one bromine atom introduced into the amorphous W2N structure, in one cell, at the most stable site, with nearby atoms W 2.47, W 2.57, W 2.72, N 2.81, W 3.11 Å away, without zero-point energy; r²SCAN (remark: not checked against measurements; the glass itself settled at a site, which makes this unsure; a most stable site has a host atom moved to another place, and a lower one may have been missed; a learned potential made the glass); E_sol (most stable site, per atom, vs. Br2 gas) 0.68 eV
Mg_3 on hydroxylated m-HfO2(-111) (2.3 terminal and 2.3 bridging OH groups per nm²), lowest flat-lying form; r2SCAN+rVV10; shortest Mg-Mg bond length in the cluster 2.85 Å; minimum distance to surface O atoms 1.99 Å; net spin magnetization of the cluster by Hirshfeld partitioning 0.6 μ_B; cluster adhesion energy referenced to the unrelaxed gas-phase cluster in its supported shape (positive means bound) 3.36 eV
W (Im-3m), randomly placed V atoms on W sites, 25.0 per 100 lattice sites; r2SCAN on PBEsol geometries; density of states at the Fermi level 0.37 states/(eV atom)
H/Ge(110) at a coverage of one H on every top-layer Ge atom, etch step (*Ge)(*GeH)2Ge(OH) + H2O(g) + NH3(g) → (*Ge)(*GeH)Ge(OH)2 + *GeH2 + NH3(g) (H2O breaking the Ge-Ge chain bond, with NH3 as the proton's relay), 1.36 nm² cell; r2SCAN+rVV10; Ge-O distance at the transition state (a bond that the reaction forms) 1.82 Å; N-H distance at the transition state (a bond that the reaction forms) 1.02 Å; Ge-H distance at the transition state (a bond that the reaction forms) 1.79 Å; scissile O–H bond length in the transition structure 2.12 Å; scissile N–H bond length in the transition structure 1.37 Å; scissile Ge–Ge bond length in the transition-state geometry 3.49 Å
amorphous In-Ga oxide (In:Ga = 1:2), O atom (bonded to 2 In and 1 Ga; 2.77 Å from the defect) at an O vacancy (charge 0; the missing O was bonded to 2 Ga; nearest metals Ga at 1.6 Å, Ga at 1.7 Å, Ga at 2.6 Å, In at 3.3 Å and In at 3.5 Å); LAK on r2SCAN geometries (remark: such values missed their lab check; a learned potential made the glass); ¹⁷O QCC (C_Q) 4.80 MHz
(101) surface of α-cristobalite SiO2 with a single-silanol density of 4.9 nm⁻², C atom (in C2H5OSb; bonded to 2 H, O and C) of the adsorbed product of the step O-Sb(OEt)2* + H → O-Sb(OEt)* + EtOH (earlier: Sb(OEt)3 binds at O-H and loses OEt as EtOH), coverage 0.61 per nm²; HSE06 ΔSCF on r2SCAN+rVV10 geometries (remark: its lab check passed, but had no case like this; the product may have lower forms; less sure, as electrons probably drifted into a level that the hole pulls down); C 1s core-level binding energy (CLBE, from the surface's pre-adsorption vacuum level, aligned to one measured peak) 291.45 eV
vacuum-separated Hf0.5Zr0.5O2 (110) slab containing 6 cation planes and constructed from the tetragonal structure (space group P42/nmc), indexed on a 3.6 × 3.6 × 5.2 Å cell, Hf and Zr in alternate planes, with 1 H2O taken up on each face per 26 Å² cell; HSE06 on r2SCAN+rVV10 geometries (remark: not checked against measurements; the bare film is only metastable; it may have no barrier to the lower form; sensitive to the arrangement of H; only metastable); shift in bulk-based ionization potential from the bare-slab value (averaged over both surfaces) -0.98 eV
Sr and Hf co-doped wurtzite GaN (25% and 25% of cation sites, respectively), stress-free, one quasi-random Ga24Sr12Hf12N48 cell, uniform polarization reversal through the layered hexagonal structure; GGA-PBEsol (remark: not checked against measurements); ferroelectric switching barrier 173.5 meV per formula unit; ΔE(reversed − initial), same dopant site occupancy -6.5 meV per formula unit; half the switched polarization along c 100.2 μC/cm²
m-ZrO2, Mg–vacancy defect pair (Mg_Zr–V_O), charge +1, spin 1/2, on the O site with 3 Zr at a mean 2.09 Å, about C1 symmetry; PBEsol on HSE06 geometries (remark: this charge is never the stable one); combined contribution of all magnesium atoms to the net spin magnetisation 0.00 electrons; combined contribution of all oxygen atoms to the net spin magnetisation 1.03 electrons; combined contribution of all zirconium atoms to the net spin magnetisation -0.03 electrons
monoclinic Ga2O3, Be–In defect pair (Be_Ga–In_Ga), charge 0, spin 1/2, on the Ga site with 4 O at a mean 1.84 Å and the Ga site with 6 O at a mean 2.00 Å, about C1 symmetry, nucleus: O with 1 Be at 1.61 Å and 2 Ga at 1.83 to 1.94 Å, 2.55 Å from the atom with the most spin; PBEsol on HSE06 geometries; isotropic hyperfine interaction with the oxygen-17 nucleus -7.71 MHz; anisotropic part b of the ¹⁷O hyperfine interaction (A∥ = a_iso + 2b) -20.8 MHz; e²qQ/h for ¹⁷O 3.75 MHz; Voronoi spin population of the atom 0.133 electrons
NiAl (Pm-3m), randomly placed Ru atoms on Ni sites, 6.1 per 100 lattice sites, or 12% of the Ni sites; GGA-PBEsol; density of states at the Fermi level 0.45 states/(eV atom)
4H-SiC (P6_3mc, #186), As–B defect pair (As_Si–B_C), on the quasi-cubic site of C and the quasi-cubic site of Si, net spin 1 μB at charge +1 and 0 μB at charge 0; DD-r2SCAN (remark: such values missed their lab check); spectral width of the emission at T = 0 K (e⁻ capture, initial q = +1) 0.42 eV
cubic diamond (C), B–Si defect pair (B_C–Si_C), charge 0, spin 1/2, about C3v symmetry, nucleus: B with 3 C at 1.54 Å and 1 Si at 1.83 Å, part of the defect and with the most spin; r2SCAN on HSE06 geometries (remark: in a test radical the isotropic part was over 25% off the all-electron value); isotropic component of the boron-11 hyperfine interaction 44.3 MHz; b(¹¹B) (A∥ = a + 2b) 27.2 MHz
tellurantimony (Sb2Te3), W interstitial defect; r2SCAN+rVV10 with HSE06 band edges (remark: an unsure finite-size correction; a lower state may be missing; spin-orbit coupling matters here, and is left out; less sure for a partly filled d or f shell; a charge may not be stable; this method missed its lab check); charge-state transition level (0/2+) referenced to the VBM 0.11 eV; charge-state transition level (0/2+) under the CBM 0.33 eV
single germanium vacancy near the boundary between SiO2 and (110) Si0.75Ge0.25 pseudomorphically strained to silicon, 6.8 Å into the Si0.75Ge0.25 from interface 1, at a site bonded to 1 Ge + 3 Si; HSE (remark: one site in one model; one charge is only metastable; the defect moves or rebonds away from this site; this method missed its lab check; includes rebonding); Franck–Condon (vertical) charge transition level, -2 → -3, above the Si0.75Ge0.25 valence band edge 1.52 eV; Franck–Condon (vertical) charge transition level, -3 → -2, above the Si0.75Ge0.25 valence band edge 1.05 eV; mass-weighted atomic displacement on charge capture or emission, ΔQ (-2/-3) 5.8 amu^½ Å
−3.0% biaxially strained Si(001)-2×1 with H termination, neutral Ga atom on Si's site, 2.22 nm² cell; r2SCAN+rVV10 (remark: its k-points omit Γ, so the gap may be too wide); highest occupied level of the slab (with Ga in the top atomic layer, without that site's H, relative to vacuum) -4.82 eV